When a pair made of a nitrogen vacancy defect and beryllium substituting for boron in BN (F4̄3m, #216) (charge +1, spin 1/2, about C3v symmetry, nucleus: B with 4 N at 1.55 to 1.57 Å, 2.57 Å from the atom with the most spin, mean of 3 alike, the lower in isotropic coupling's size of 2 such) is calculated with PBEsol on HSE06 geometries (remark: the sign means little, as η is near 1), the nuclear quadrupole coupling constant of ¹¹B is 0.31 MHz.